DFT results

Calculations on thermal (plasma-free) ALD of Ir on Ir(111), IrH(PF3)4 + O3 chemistry (doses: 10 Pa for 2 s then 100 Pa for 10 s, with 5 s purges) with a mean-field microkinetic model on r²SCAN+rVV10//rev-vdW-DF2 (worse than guessing on published processes) (remark: this model missed its lab check; saturation is unsure, as dense layers rebuild the surface; self-limited growth) yield a net Ir growth per cycle (100 °C) of 4.5 atoms/nm² and a net Ir growth per cycle (200 °C) of 4.7 atoms/nm².